{"formula": "defect chalcopyrite ZnGa₂S₄", "case": "-1% uniaxial strain parallel to [100]", "xc": "r2SCAN meta-GGA", "theoretical band gap [eV]": 2.93}
{"formula": "TiNb₂N₃", "sg": "#139", "xc": "WC", "remark": "doubtful: it includes the strain energy of another functional's geometry", "ΔE_f [eV atom⁻¹]": -1.42}